With RPA@r²SCAN, we obtain for ZrTiAgCu (P4mm) a mixing enthalpy with respect to P4mm Ti2AgCu and P4mm Zr2AgCu of 10.81 meV atom⁻¹.